First-principles data

crystal, space group, case, theory, remark, result, observed
AlMgCa, P-62m, "Cd-for-Al substitution (next to 6 Ca and 3 Mg), substituted fraction x = 1/9", r2SCAN, -, average DOS within approximately ±0.4 eV of the Fermi level 0.597 states/eV per atom, -
ordered Rb0.5Na0.5HgBr3, R-3, -, PBEsol, doubtful, harmonic mean of the directional hole effective masses 1.603 m_0, -
ordered Sc2AgIn0.5Al0.5(10-10) slab, R-3m, 4.2-Å-thick slab, PBEsol, -, E_surf 1.45 J/m^2, -
Al5In, P4/mmm, -, r2SCAN, -, length of lattice vector a 2.939 angstrom; length of lattice vector c 12.22 angstrom; density 3.928 g/cm3; nearest-neighbor distance averaged over all atoms 2.825 angstrom; shortest interatomic distance 2.795 angstrom, -
ordered PbS0.5Te0.25Se0.25, -, sheet, PBEsol, doubtful, valence band maximum below the vacuum level 4.25 eV, -
LuLaO3, P3m1, -, PBEsol, -, theoretical lowest direct band-gap energy E_dir 4.334 eV, "LuLaO3 (perovskite, Pnma): optical gap 5.6 eV"
TiNb2SiC4, P3m1, "vanadium-for-Nb substitution (site 2 of 2), substituted fraction x = 1/8", r2SCAN-L, doubtful: it includes the strain energy of another functional's geometry, substitutional energy -0.03 eV, -
Zn3Pd8P2, Cmmm, -, PBEsol, -, bulk modulus B_0 148 GPa, -
ZnCuAs(110) slab, F-43m, 10.1-Å-thick slab, MS-PBEl, -, average DOS within approximately ±0.2 eV of the Fermi level 0.255 states/eV per atom, -
G-phase Al12Mn, -, "Au-for-Al substitution, 8.33% Au doping", PBEsol+DMFT, -, largest lasting magnetic moment of any d shell in the paramagnetic regime 0.470 μB; maximum instantaneous local moment of a d shell 1.966 μB, -
SnIn4Te5(110) slab, I4/mmm, 12.4-Å-thick slab, PBEsol, -, average DOS within approximately ±0.2 eV of the Fermi level 0.439 states/eV per atom, -
CrMoV2(110) slab, P4/mmm, 6.3-Å-thick slab, HSE06, -, average DOS within approximately ±0.2 eV of the Fermi level 0.861 states/eV per atom, -
ordered La3GeTe1.5S0.5, P-1, "neutral interstitial La, periodic cell with 36 atoms", HSE12s, -, average DOS within approximately ±0.4 eV of the Fermi level 0.370 states/eV per atom, -
MoTaAs2, P-3m1, "Ti-for-Mo substitution, substituted fraction x = 1/9", PBEsol, -, substitutional energy -1.71 eV, -
Ca4MgTe5, R-3m, -, HSE06, -, volume 31.1 A^3/atom, -
GaPbBO4, Pnma, "Si-for-Ga substitution, substituted fraction x = 1/4", r2SCAN, -, theoretical largest gap near E_F 2.748 eV; theoretical gap between the highest occupied and lowest unoccupied levels 0.000 eV, -